DFT results

Within r2SCAN-D4/SMD//B3LYP-D4, Si-Br bond cleavage in Si(SiH₃)₃-Br (cluster model of halogen-etched Si) by aqueous HF₂⁻ (3 extra explicit H2O, [etchant] = 1 M, associative pathway) (remark: this method missed its lab check) is found to have a Gibbs energy of the intermediate relative to the separated reactants (adduct, 25 °C) of -15.1 kJ/mol and a Gibbs energy of the product complex relative to the separated reactants (25 °C) of -28.1 kJ/mol.
Within ωB97M-V/C-PCM//B3LYP-D4, the aqueous reaction of the HF₂⁻ ion with BF₂-OSi(OH)₃ (a model cluster for borosilicate glass) that breaks the B–O bond (3 extra explicit H2O, [etchant] = 1 M, associative pathway) (remark: this method missed its lab check) is found to have a Gibbs energy of the intermediate relative to the separated reactants (adduct, 25 °C) of -66.4 kJ/mol and a Gibbs energy of the product complex relative to the separated reactants (25 °C) of -82.0 kJ/mol.
Within LC-ωPBE-D3(BJ)/SMD//B3LYP-D4, the reaction in which H₂SO₅ oxidizes the Si-Si bond of the silicon model cluster Si(SiH₃)F₂-SiH₃ in water (3 additional explicit water molecules, 1 M preassociated etchant, stepwise oxidation) (remark: this method missed its lab check) is found to have a Gibbs energy of the intermediate relative to the separated reactants (adduct, 25 °C) of 60.7 kJ/mol, a Gibbs energy of the second transition state relative to the separated reactants (Si-O forms, Si-Si breaks, O-O breaks and H transfer, 25 °C) of 89.6 kJ/mol and a Gibbs energy of the product complex relative to the separated reactants (25 °C) of -522.6 kJ/mol.
Within ωB97M-V/C-PCM//B3LYP-D4, acid hydrolysis of the Si–O bond in the low-k organosilicate cluster model Si(CH₃)₂F-OSiH₃ by aqueous H₃O⁺ (3 extra explicit H2O, [etchant] = 1 M, associative pathway) (remark: this method missed its lab check; a structure keeps a stray imaginary mode; probably too high, as the hydronium must stay beside the bond) is found to have a Gibbs energy of the intermediate relative to the separated reactants (adduct, 25 °C) of 79.0 kJ/mol and a Gibbs energy of the second transition state relative to the separated reactants (Si-O breaks, 25 °C) of 79.7 kJ/mol.